At the r2SCAN level, RuCu3Si3 in R3 shows a calculated band gap of 0.0 eV.